[r2SCAN] β-Ga2O3, (Zr(Ga) + H(i)) complex, charge state 0, at the Ga site coordinated by 6 O at 1.94–2.07 Å (remark: such values missed their lab check, which had only other elements): Ga 2p ΔBE (initial state, defective minus perfect crystal, 2-atom average at 2.3 Å from the defect center) = -0.09 eV, Ga 2p binding energy shift relative to defect-free bulk in the initial-state approximation (single atom 3.0 Å from the defect centre) = 0.09 eV, Ga 2p ΔBE (initial state, defective minus perfect crystal, 2-atom average at 3.5 Å from the defect center) = -0.14 eV, Ga 2p binding energy shift relative to defect-free bulk in the initial-state approximation (single atom 3.8 Å from the defect centre) = 0.13 eV, Ga 2p binding energy shift relative to defect-free bulk in the initial-state approximation (single atom 3.9 Å from the defect centre) = 0.00 eV, Ga 2p binding energy shift relative to defect-free bulk in the initial-state approximation (single atom 4.2 Å from the defect centre) = -0.16 eV
[r2SCAN] wurtzite GaN in P63mc, Be on Ga's site next to interstitial F, charge 0 (remark: such values missed their lab check, which had only other elements): Ga 2p binding energy shift relative to defect-free bulk in the initial-state approximation (single atom 2.9 Å from the defect centre) = -0.04 eV, Ga 2p ΔBE (initial state, defective minus perfect crystal, 2-atom average at 3.1 Å from the defect center) = 0.26 eV, Ga 2p binding energy shift relative to defect-free bulk in the initial-state approximation (single atom 3.2 Å from the defect centre) = 0.24 eV, Ga 2p binding energy shift relative to defect-free bulk in the initial-state approximation (single atom 3.3 Å from the defect centre) = -0.12 eV, Ga 2p binding energy shift relative to defect-free bulk in the initial-state approximation (single atom 3.4 Å from the defect centre) = -0.23 eV, Ga 2p ΔBE (initial state, defective minus perfect crystal, 2-atom average at 3.5 Å from the defect center) = -0.12 eV